α-cristobalite SiO2(101) with 4.9 single silanols per nm², surface O atom (bonded to Si, and to Hf of the adsorbate; 0.1 Å above the adsorbate-free surface's top heavy atom) beside the adsorbed product of the step O-Hf(MeCp)2(OMe)* + NH3 → O-Hf(MeCp)2(NH2)* + MeOH (earlier: Hf(MeCp)2Me(OMe) binds at O-H and loses Me as CH4), coverage 0.61 per nm² by r2SCAN+rVV10 (remark: the product may have lower forms) -> r(O-Si) 1.59 Å, O(surface)-Hf(adsorbate) bond distance 2.00 Å